First-principles data

| Formula | Space group | Theory | Remark | Result |
|---|---|---|---|---|
| BiSb3Se4Te2 | Cm | HSE06 hybrid DFT | - | calculated band gap E_g 0.59 eV |
| SnSi2 | I4_1/amd | PET-OMat-S (machine-learned potential) | - | volume 25.1 Å³ per atom |
| CaLaAg2 | Fm-3m | r2SCAN meta-GGA | without LO-TO splitting | highest optical phonon frequency at Γ 165 cm-1 |
| Ru2ZnAl3 | Cmmm | HSE06 hybrid DFT | - | calculated band gap E_g 0.00 eV |